Calculated properties

r²SCAN predicts that Sr2ScAlO5 in Cmc21, #36 (remark: without LO-TO splitting) has a maximum zone-center phonon frequency (no LO-TO splitting) of 812 1/cm.
r²SCAN with spin–orbit coupling predicts that Ag2GeS3 in Cc, #9 (remark: The undoped crystal's own electrons and holes change the coefficient by 10 μV/K or more up to 10¹⁹ per cm³ at 900 K, and the second set's often at heavier doping and lower temperature too. Those values, of which some even have their sign reversed, hang on the gap, and on giving electrons and holes the same relaxation time. r2SCAN usually makes a gap too narrow. HSE06 gives these bands a gap of 1.54 eV) has a thermoelectric power of the undoped crystal along its lowest-resistivity direction at 600 K of -528 μV/K, a thermoelectric power of the undoped crystal along its lowest-resistivity direction at 900 K of -369 μV/K, an intrinsic Seebeck coefficient along the second most conductive axis at 600 K of -604 μV/K, an intrinsic Seebeck coefficient along the second most conductive axis at 900 K of -408 μV/K, a zero-doping Seebeck coefficient at 600 K in the third most conductive principal direction of -646 μV/K and a zero-doping Seebeck coefficient at 900 K in the third most conductive principal direction of -428 μV/K.
r²SCAN predicts that Zr2Ni2GaSb in I-42d (remark: without LO-TO splitting) has a maximum zone-center phonon frequency (no LO-TO splitting) of 252 1/cm.
r²SCAN+U gives BiFeSbO6 in P312 (at 600 K) a force from third-order IFCs as % of that from second-order IFCs at classical thermal displacements of 23, a percentage contribution of four-phonon processes to the scattering of heat-carrying phonons of 8 and a Wigner coherence term as a percentage of total κ_L of 14.
r²SCAN+U and HSE06 gives BaTb2NiO5 in Immm, #71 a static k value of 22.1.
r²SCAN predicts that ordered Hf0.25Zr0.75C in Pm-3m, #221 has a vibrational free energy at 50 K of 69 meV atom⁻¹, a vibrational free energy at 100 K of 68 meV atom⁻¹, a vibrational free energy at 200 K of 60 meV atom⁻¹, a vibrational free energy at 298 K of 46 meV atom⁻¹, a vibrational free energy at 600 K of -35 meV atom⁻¹ and a vibrational free energy at 1000 K of -197 meV atom⁻¹.
r²SCAN predicts that ScGaAl2O6 in C2/c has a max. polar LO freq. of 901 1/cm.
PBEsol with spin–orbit coupling gives Hf2AlN MAX phase a plasma frequency along the a axis of 4.3 eV and a c-axis plasma frequency of 3.6 eV.